a mean-field microkinetic model on optB88-vdW//rev-vdW-DF2 (worse than guessing on published processes) run on thermal ALD of TaSi2 on Si-terminated TaSi2(10-12) from Ta((CH3)3CN)(N(CH3)2)3, then SiCl4, then H2, doses: 10 Pa for 2 s then 100 Pa for 10 s then 100 Pa for 10 s, with 5 s purges (remark: this model missed its lab check; growth from the precursor alone may be false; the model has no sink for the precursor's carbon, so any that stays limits growth; saturation is unsure, as dense layers rebuild the surface; no growth of TaSi2, with solid Si3N4 favoured; that may be false, as this functional puts deposition too far uphill; not yet steady) finished: net growth per cycle of silicon at a deposition temperature of 200 °C = 0.0054 atoms/nm², net growth per cycle of tantalum at a deposition temperature of 200 °C = 0.00 atoms/nm²